| compound | space group | system | theory | remark | E_f [eV] |
|---|---|---|---|---|---|
| As1 In3 Sb2 | P3m1 | neutral V_Sb defect (site 2 of 4), 36-atom cell, μi = μi(pure element) | MS0 | doubtful: it includes the strain energy of another functional's geometry | 2.21 |
| Si1 Y2 Zn5 | P21/m | neutral O_i defect, 32-atom cell, μi = μi(pure element) | r²SCAN | - | -3.50 |
| Lu1 N2 O1 Ta1 | Pmc21 | neutral V_N defect (site 1 of 3), 40-atom cell, μi = μi(pure element) | PBEsol | - | 3.30 |
| Ag2 Cr1 O2 | P-3m1 | neutral V_Cr defect, 35-atom cell, μi = μi(pure element) | PBEsol | - | 3.41 |
| HfMoGa6 | P4/mmm | neutral Ga-on-Mo antisite, 32-atom cell, from the pure elements | PBEsol | - | 1.19 |
| Al5 As5 In2 P2 | Cm | neutral V_Al defect (site 1 of 5), 42-atom cell, μi = μi(pure element) | LDA | - | 4.11 |
| Bi1 Cl1 O3 Se1 | P212121 | neutral O_i defect, 24-atom cell, μi = μi(pure element) | MACE-MPA-0 (machine-learned potential) | - | 0.36 |
| Al4 Mo11 Nb1 | I-42m | neutral Nb_Mo defect (site 3 of 3), 32-atom cell, μi = μi(pure element) | PBEsol | - | -0.09 |
| Ga6PSb5 | Pm | neutral Sb vacancy (site 1 of 5), 24-atom cell, from the pure elements | LDA | doubtful: it includes the strain energy of another functional's geometry | 2.96 |
| As1 Sb3 Sc6 Se2 | C2/m | neutral Se_Sc defect (site 1 of 2), 36-atom cell, μi = μi(pure element) | LDA | doubtful: it includes the strain energy of another functional's geometry | 3.18 |
| NbW5Mo2 | I4/mmm | neutral W vacancy (next to 8 W), 32-atom cell, from the pure elements | SG4 | doubtful: it includes the strain energy of another functional's geometry | 4.52 |
| Al2 In5 Sb7 | Imm2 | neutral V_Sb defect (site 2 of 4), 28-atom cell, μi = μi(pure element) | PBEsol | - | 2.72 |
| La2Rh4AgSb3 | P-4m2 | neutral La-on-Rh antisite (site 2 of 3), 30-atom cell, from the pure elements | vdW-DF3-opt2 | doubtful: it includes the strain energy of another functional's geometry | 1.45 |
| Sn1 Ta1 Ti2 | P42/mmc | neutral V_Ti defect, 32-atom cell, μi = μi(pure element) | HSE06 | doubtful: it includes the strain energy of another functional's geometry | 1.63 |
| ordered Sc0.25Ga0.25Al0.5N | Cmmm | neutral Al_Ga defect, 32-atom cell, μi = μi(pure element) | PET-OMat-S (machine-learned potential) | - | -2.61 |
| ordered Mg0.25Cd0.375Zn0.375O | Pm | neutral Zn_Mg defect (site 1 of 2), 32-atom cell, μi = μi(pure element) | r²SCAN | - | 2.46 |